Calculated properties

According to r2SCAN, BaAuGa (space group #198) has an unscreened free-carrier plasma energy ħω_p of 1.94 eV, an energy of the lowest-lying plasmon of 9.31 eV, a −ε_1/ε_2 at 633 nm of 0.05, an α_s (opaque sample) of 46 %, a visible light transmission (VLT) through a 10 nm film of 30 % and an average imaginary part of the interband relative permittivity (800–2500 nm) of 29.
According to r2SCAN+rVV10, C₂₄H₁₀F₁₀Hg (space group #2) has an effective mass of electrons at an angle of 12° to the crystallographic a axis of 2.9 m_0 and an electron effective mass m* along a direction tilted 12° from the reciprocal axis b* of 8.9 m_0.